Computed values

titanium at the [1$\bar{1}$0] tilt Σ3 (112) symmetric coincidence-site-lattice grain boundary in BCC W, most stable site, one solute atom per 0.74 nm² | r²SCAN | shortest Ti-W distance from the solute: 2.76 Å | Bader charge of the Ti solute: 1.30 e | Hirshfeld magnetic moment of the Ti solute: 0.00 μB | Voronoi volume of the Ti solute: 16.6 Å³